First-principles data

Crystal & Space group & System & Method & Remark & Result \\
\hline
YTaN2O & Ima2 & - & MACE-MPA-0 (machine-learned potential) & without LO-TO splitting & highest-frequency Γ mode without LO–TO splitting 898 cm-1 \\
NiRu$_2$GeSi$_2$ & P4/mmm & - & optB86b-vdW & - & bulk elastic modulus 216 GPa \\
InFeMn$_6$O$_2$ & Fm$\bar{3}$m & -3.6% (001) biaxial strain & GGA-PBEsol & - & magnetization M 1.9 μB per atom \\
Zn4NiAuGa2 & P4/mmm & - & GGA-PBEsol & - & average DOS within approximately ±0.2 eV of the Fermi level 0.356 states/eV per atom \\